Calculated properties

crystal & space group & functional & remark & result \\
\hline
Co3 Ni5 Ti1 & Imm2, orthorhombic & SevenNet-0 (machine-learned potential) & - & shear modulus (Hill average) 66.99 GPa; Young's modulus (Hill average) 178.5 GPa; highest zone-centre vibration of the computed cell 264.7 cm⁻¹; energy of mixing from TiNi8 and TiCo8 in the I4/mmm structure 28.58 meV/atom; Poisson's ratio (Hill average) 0.332; longitudinal speed of sound in a polycrystal 5.565 km/s \\
Au3 Sr1 Zn2 & P6/mmm, hexagonal & PET-OMAD-S (machine-learned potential) & - & shear modulus (Hill average) 28.81 GPa; Young's modulus (Hill average) 78.04 GPa; elastic constant C11 111.0 GPa; elastic constant C12 66.11 GPa; elastic constant C13 77.96 GPa; elastic constant C33 156.8 GPa \\
As1 P1 Sr2 Zn1 & Cmc2$_{1}$, orthorhombic & PET-OMat-S (machine-learned potential) & - & shear modulus (Hill average) 26.69 GPa; Young's modulus (Hill average) 66.54 GPa; Poisson's ratio (Hill average) 0.246; longitudinal speed of sound in a polycrystal 4.291 km/s; transverse speed of sound in a polycrystal 2.490 km/s; elastic Debye temperature 275.1 K \\
Pd2 W1 & I4/mmm, tetragonal & PET-MAD-S 1.6 (machine-learned potential) & - & shear modulus (Hill average) 75.53 GPa; Young's modulus (Hill average) 201.2 GPa; elastic constant C11 335.2 GPa; elastic constant C12 92.20 GPa; elastic constant C13 171.3 GPa; elastic constant C33 258.0 GPa \\
Au1 Mg3 Pd2 Sc3 & P$\bar{6}$2m, hexagonal & PET-OMat-S (machine-learned potential) & - & shear modulus (Hill average) 15.79 GPa; Young's modulus (Hill average) 44.37 GPa; elastic constant C11 93.59 GPa; elastic constant C12 74.65 GPa; elastic constant C13 70.32 GPa; elastic constant C33 83.94 GPa \\
TlInCl6 & C2 & vdW-DF-C09 & - & shear modulus (Hill average) 8.60 GPa; Young's modulus (Hill average) 22.29 GPa; highest zone-centre vibration of the computed cell 267.8 cm⁻¹; Poisson's ratio (Hill average) 0.295 \\
Ga4 Ir5 Ru1 & P4/mmm, tetragonal & SevenNet-l3i5 (machine-learned potential) & - & shear modulus (Hill average) 50.64 GPa; Young's modulus (Hill average) 142.4 GPa; elastic constant C11 341.3 GPa; elastic constant C12 205.2 GPa; elastic constant C13 224.9 GPa; elastic constant C33 296.5 GPa \\
Hg1 S3 Te2 Zn4 & Cm, monoclinic & PET-OMat-S (machine-learned potential) & - & shear modulus (Hill average) 23.75 GPa; Young's modulus (Hill average) 61.84 GPa; Poisson's ratio (Hill average) 0.302; longitudinal speed of sound in a polycrystal 3.925 km/s; transverse speed of sound in a polycrystal 2.090 km/s; elastic Debye temperature 238.3 K \\
La4 Ni1 Pd2 Pt1 & Pmm2, orthorhombic & PET-OMat-S (machine-learned potential) & - & shear modulus (Hill average) 14.01 GPa; Young's modulus (Hill average) 39.22 GPa; highest zone-centre vibration of the computed cell 122.3 cm⁻¹; energy of mixing from La4PtPd3 and La4PtNi3 in the Pmm2 structure 5.519 meV/atom; Poisson's ratio (Hill average) 0.400; longitudinal speed of sound in a polycrystal 3.147 km/s \\
Cu2 Ir1 Ru3 & P$\bar{3}$m1, trigonal & MACE-MPA-0 (machine-learned potential) & - & shear modulus (Hill average) 118.1 GPa; Young's modulus (Hill average) 304.3 GPa; elastic constant C11 464.2 GPa; elastic constant C12 161.3 GPa; elastic constant C13 133.9 GPa; elastic constant C33 381.1 GPa \\
rock salt strontium polonide & - & GGA-PBEsol & - & shear modulus (Hill average) 19.01 GPa; Young's modulus (Hill average) 47.55 GPa; elastic constant C11 76.92 GPa; elastic constant C12 9.24 GPa; elastic constant C44 12.66 GPa; Poisson's ratio (Hill average) 0.251 \\
La3Ni3Ge2 & Cmcm & MACE-MPA-0 (machine-learned potential) & - & shear modulus (Hill average) 12.91 GPa; Young's modulus (Hill average) 36.09 GPa; Poisson's ratio (Hill average) 0.398; longitudinal speed of sound in a polycrystal 3.326 km/s; transverse speed of sound in a polycrystal 1.368 km/s; elastic Debye temperature 164.0 K \\
La3GaO & C2/m & MACE-MPA-0 (machine-learned potential) & - & shear modulus (Hill average) 14.21 GPa; Young's modulus (Hill average) 36.38 GPa; Poisson's ratio (Hill average) 0.280; longitudinal speed of sound in a polycrystal 2.862 km/s; transverse speed of sound in a polycrystal 1.582 km/s; elastic Debye temperature 170.1 K \\
Zr2Si2TeSe & P4mm & PET-OMat-S (machine-learned potential) & - & shear modulus (Hill average) 44.30 GPa; Young's modulus (Hill average) 103.7 GPa; elastic constant C11 171.9 GPa; elastic constant C12 30.28 GPa; elastic constant C13 30.88 GPa; elastic constant C33 43.06 GPa \\
MnFe3Co & Cmmm & MEAM (force field) & - & shear modulus (Hill average) 76.86 GPa; Young's modulus (Hill average) 202.1 GPa; Poisson's ratio (Hill average) 0.315; longitudinal speed of sound in a polycrystal 5.987 km/s; transverse speed of sound in a polycrystal 3.112 km/s; elastic Debye temperature 455.8 K \\
MnPd3Al4 & P4/mmm & MACE-MPA-0 (machine-learned potential) & - & shear modulus (Hill average) 40.87 GPa; Young's modulus (Hill average) 110.6 GPa; elastic constant C11 164.4 GPa; elastic constant C12 109.3 GPa; elastic constant C13 118.7 GPa; elastic constant C33 124.5 GPa \\
Nb1 V7 W6 & Pm, monoclinic & PET-MAD-S 1.6 (machine-learned potential) & - & shear modulus (Hill average) 63.26 GPa; Young's modulus (Hill average) 170.8 GPa; highest zone-centre vibration of the computed cell 276.4 cm⁻¹; energy of mixing from V4W3 and Nb4W3 in the R-3m structure 11.12 meV/atom; Poisson's ratio (Hill average) 0.350; longitudinal speed of sound in a polycrystal 4.707 km/s \\
Al1 As4 B1 Ga2 & Cm, monoclinic & PET-OMat-S (machine-learned potential) & - & shear modulus (Hill average) 47.49 GPa; Young's modulus (Hill average) 117.1 GPa; Poisson's ratio (Hill average) 0.233; Vickers hardness (empirical estimate) 7.171 GPa; longitudinal speed of sound in a polycrystal 5.377 km/s; transverse speed of sound in a polycrystal 3.174 km/s \\
H4 Ni1 Rb2 & I4/mmm, tetragonal & GGA-PBEsol & - & shear modulus (Hill average) 7.13 GPa; Young's modulus (Hill average) 18.49 GPa; elastic constant C11 21.87 GPa; elastic constant C12 10.52 GPa; elastic constant C13 10.37 GPa \\
Co1 Fe8 Ni1 & P3m1, trigonal & EAM (force field) & - & shear modulus (Hill average) 30.97 GPa; Young's modulus (Hill average) 85.27 GPa; elastic constant C11 163.6 GPa; elastic constant C12 131.4 GPa; elastic constant C13 54.96 GPa; elastic constant C33 227.3 GPa \\
CuIr3In8 & Pm-3m & r2SCAN meta-GGA & doubtful & shear modulus (Hill average) 32.36 GPa; Young's modulus (Hill average) 88.04 GPa; Poisson's ratio (Hill average) 0.360; longitudinal speed of sound in a polycrystal 3.820 km/s; transverse speed of sound in a polycrystal 1.785 km/s; elastic Debye temperature 216.1 K \\
VIr3In2 & P4/mmm & SevenNet-0 (machine-learned potential) & - & shear modulus (Hill average) 23.50 GPa; Young's modulus (Hill average) 67.64 GPa; elastic constant C11 196.1 GPa; elastic constant C12 179.8 GPa; elastic constant C13 208.2 GPa; elastic constant C33 246.5 GPa \\
Ta3W4Mo2 & P-3m1 & EAM (force field) & - & shear modulus (Hill average) 116.1 GPa; Young's modulus (Hill average) 302.7 GPa; elastic constant C11 416.6 GPa; elastic constant C12 182.0 GPa; elastic constant C13 174.1 GPa; elastic constant C33 419.6 GPa \\
Co8 P8 Se3 Te5 & P1, triclinic & HSE06 hybrid DFT & - & shear modulus (Hill average) 106.5 GPa; Young's modulus (Hill average) 248.7 GPa; energy of mixing from CoPSe and CoPTe in the Pbca structure 20.44 meV/atom; Poisson's ratio (Hill average) 0.167; longitudinal speed of sound in a polycrystal 6.202 km/s; transverse speed of sound in a polycrystal 3.921 km/s \\
Hf1 O2 Sc6 Zr1 & Cm, monoclinic & MACE-MPA-0 (machine-learned potential) & - & shear modulus (Hill average) 47.31 GPa; Young's modulus (Hill average) 121.2 GPa; highest zone-centre vibration of the computed cell 441.8 cm⁻¹; energy of mixing from Sc3ZrO and Sc3HfO in the Cm structure 0.686 meV/atom; Poisson's ratio (Hill average) 0.281; longitudinal speed of sound in a polycrystal 5.587 km/s \\
Ga3 In1 Zn4 Zr8 & Immm, orthorhombic & MACE-MPA-0 (machine-learned potential) & - & shear modulus (Hill average) 44.88 GPa; Young's modulus (Hill average) 116.6 GPa; highest zone-centre vibration of the computed cell 212.4 cm⁻¹; Poisson's ratio (Hill average) 0.299; longitudinal speed of sound in a polycrystal 4.677 km/s; transverse speed of sound in a polycrystal 2.505 km/s \\
Ag1 F2 Na1 & R$\bar{3}$m, rhombohedral & GGA-PBEsol & - & shear modulus (Hill average) 8.25 GPa; Young's modulus (Hill average) 23.12 GPa; elastic constant C11 41.76 GPa; elastic constant C12 21.85 GPa; elastic constant C13 33.95 GPa \\
As1 In3 P2 & C2, monoclinic & GGA-PBEsol & - & shear modulus (Hill average) 30.29 GPa; Young's modulus (Hill average) 78.33 GPa; Poisson's ratio (Hill average) 0.293; Vickers hardness (empirical estimate) 4.574 GPa; longitudinal speed of sound in a polycrystal 4.516 km/s \\
C5 Mo2 Si3 & Imm2, orthorhombic & MACE-MPA-0 (machine-learned potential) & - & shear modulus (Hill average) 74.25 GPa; Young's modulus (Hill average) 193.0 GPa; highest zone-centre vibration of the computed cell 642.2 cm⁻¹; Poisson's ratio (Hill average) 0.299; longitudinal speed of sound in a polycrystal 7.313 km/s; transverse speed of sound in a polycrystal 3.912 km/s \\
Ag1 Co2 Cu1 & R3m, rhombohedral & EAM (force field) & - & shear modulus (Hill average) 41.81 GPa; Young's modulus (Hill average) 113.9 GPa; elastic constant C11 206.8 GPa; elastic constant C12 106.8 GPa; elastic constant C13 93.57 GPa; elastic constant C33 242.6 GPa \\
Mn1 Ni2 O9 Sr3 & P$\bar{3}$m1, trigonal & PET-OMat-S (machine-learned potential) & - & shear modulus (Hill average) 49.48 GPa; Young's modulus (Hill average) 129.5 GPa; highest zone-centre vibration of the computed cell 599.9 cm⁻¹; Poisson's ratio (Hill average) 0.308; longitudinal speed of sound in a polycrystal 5.765 km/s; transverse speed of sound in a polycrystal 3.036 km/s \\
Mg1 O2 Sr1 & P3$_{1}$21, trigonal & HSE06 hybrid DFT & - & shear modulus (Hill average) 42.73 GPa; Young's modulus (Hill average) 111.4 GPa; elastic constant C11 159.9 GPa; elastic constant C12 77.50 GPa; elastic constant C13 57.41 GPa; elastic constant C33 147.6 GPa \\